DFT results

compound, symmetry, case, theory, remark, result
tetragonal Mo5V3, "P4/mmm, No. 123", -1.5% isotropic strain within the (001) plane, r2SCAN, -, min. optical phonon freq. at Γ (imag. as negative) 71.95 cm-1
monoclinic ordered W0.5Mo0.5Se2, "Cm, No. 8", at p = 6 GPa, PET-OMAD-S+D3(BJ) (machine-learned potential), -, min. optical phonon freq. at Γ (imag. as negative) 107.9 cm-1
orthorhombic VNbO5, "Ama2, No. 40", -, PBEsol+DMFT, -, highest long-lived on-site d-electron moment in the paramagnetic (PM) phase 0.033 μB; largest equal-time local magnetic moment of any d shell 1.381 μB
triclinic AlAg2AsS4, "P1, No. 1", +1.6% isotropic strain within the (001) plane, PET-MAD-S 1.6 (machine-learned potential), without LO-TO splitting, maximum zone-center phonon frequency (no LO-TO splitting) 496 cm-1
cubic Al2RuHf, "F-43m, No. 216", -, PET-OMAD-S (machine-learned potential), without LO-TO splitting, maximum zone-center phonon frequency (no LO-TO splitting) 317 cm-1
tetragonal Pd3W, "I4/mmm, No. 139", at p = 2.5 GPa, EAM (force field), without LO-TO splitting, maximum zone-center phonon frequency (no LO-TO splitting) 201 cm-1
tetragonal Co2ZrAs2, "I4/mmm, No. 139", -, PBEsol+DMFT, -, highest long-lived on-site d-electron moment in the paramagnetic (PM) phase 0.338 μB; largest equal-time local magnetic moment of any d shell 1.365 μB; quasiparticle mass enhancement 1.577
orthorhombic PtFe3B2, "Fmm2, No. 42", -, HSE06, -, electronic DOS in a window of about ±0.2 eV centered on the Fermi energy 0.304 states/eV per atom; degree of spin polarisation around E_F -16.99 %; highest spin moment of any atom 3.191 μB
trigonal MgCa2S3, "P-3m1, No. 164", -, SevenNet-0 (machine-learned potential), -, bulk elastic modulus 64 GPa
tetragonal ordered Cs0.5Rb1.5Se, "P-4m2, No. 115", at the lattice parameters of CsRb3S2, SevenNet-l3i5 (machine-learned potential), without LO-TO splitting, maximum zone-center phonon frequency (no LO-TO splitting) 113 cm-1
Cs2PbSe2O8, R-3m, on the lattice of Rb2PbSe2O8, LDA, -, theoretical band gap 3.19 eV
orthorhombic GaCuNi, "Amm2, No. 38", -, r2SCAN, without LO-TO splitting, maximum zone-center phonon frequency (no LO-TO splitting) 323 cm-1
rhombohedral SrLi2K2P2, "R-3m, No. 166", -, PBEsol, -, min. optical phonon freq. at Γ (imag. as negative) 69.16 cm-1
Na2LiTlI4, Cmmm, -, r2SCAN, -, mean electronic dielectric constant ε_∞ 3.891; long-wavelength index of refraction (isotropic average) 1.973
Sc2NbVO7, Cm, -, LDA, -, highest spin moment of any atom 1.218 μB
Ga6P3AsSb2, P3m1, -, PBEsol, -, average volume per atom 23.2 Å^3/atom